Simulation summary

Compound, Space group, Theory, Remark, ΔHf [eV/atom]
Hf2Ir3Pt3B2, P4mm, LDA, doubtful: it includes the strain energy of another functional's geometry, -0.57
tetragonal ordered Zr₀.₂₅Hf₀.₇₅O₂, I-42d, MACE-MPA-0 (machine-learned potential), -, -3.67
monoclinic ordered PtGe₀.₃₇₅Si₀.₆₂₅, Pm, PET-OMAD-S (machine-learned potential), -, -0.65
monoclinic O₆Pb₂SnTi, P2₁/c, PBE, doubtful: it includes the strain energy of another functional's geometry, -1.86
BaMnPbAs, Imm2, PBE, -, -0.36
orthorhombic B₂NiTm, Pnma, PBE, -, -0.52
CSi11, C2, LDA, -, 0.07
Re4S3Se3Te2, P3m1, MACE-MPA-0 (machine-learned potential), doubtful: it includes the strain energy of another functional's geometry, -0.09
monoclinic ordered YSc₀.₅Ga₀.₅N₂, P2/m, PBE, doubtful: it includes the strain energy of another functional's geometry, -1.23
ZrPtS4, P-1, PBE+D3(BJ), -, -1.01
monoclinic Bi₂O₈WZr, C2, PBEsol, -, -2.18
ZnPtAgGa, F-43m, r2SCAN, doubtful: it includes the strain energy of another functional's geometry, -0.15
tetragonal CO₄Si, P4/nbm, LDA, doubtful: it includes the strain energy of another functional's geometry, -1.43
orthorhombic Hg₄PbSe₅, Imm2, PBE+D3(BJ), doubtful: it includes the strain energy of another functional's geometry, -0.19
MgZn2S3, P3m1, PBEsol, -, -1.00
tetragonal BaBr₆Cs₂Pb, P4/mmm, PBE, -, -1.74
tetragonal ClNPt₂, P-4m2, LDA, doubtful: it includes the strain energy of another functional's geometry, 0.13
orthorhombic CO₆Sn₂, C222, PBEsol+D3, doubtful: it includes the strain energy of another functional's geometry, -0.98
GeC5Si2, Cm, PET-OMat-S (machine-learned potential), -, 0.26
monoclinic Mn₂Nb₂O₈V, C2/c, PBE+U, -, -2.63
WMo3S8, Pmm2, PBE, doubtful: it includes the strain energy of another functional's geometry, -0.90
tetragonal AgCdHf₂, P4mm, SCAN, -, -0.14
TiZr3S2Se6, Pm, PBE, doubtful: it includes the strain energy of another functional's geometry, -1.34
trigonal Cd₃Pb₃S₅Se, P3m1, MACE-MPA-0 (machine-learned potential), -, -0.50
Cu2ClI, R-3m, PBEsol+D3(BJ), doubtful: it includes the strain energy of another functional's geometry, -0.17
Cd3SSeTe, P3m1, SCAN, -, -0.62
monoclinic GeMg₂O₆Ti, Cc, LDA, doubtful: it includes the strain energy of another functional's geometry, -2.78
monoclinic ordered CdS₀.₅Se₀.₂₅Te₀.₂₅, Cm, PBEsol, -, -0.52
cubic LiO₆W₂, Fm-3m, PBE, doubtful: it includes the strain energy of another functional's geometry, -2.22
orthorhombic Pb₂ScTa, Amm2, PBE, doubtful: it includes the strain energy of another functional's geometry, 0.24
trigonal CNRuW, P3m1, r2SCAN, -, 0.08
rhombohedral C₄NbTa₂Ti, R3m, PET-MAD-S 1.6 (machine-learned potential), -, -0.83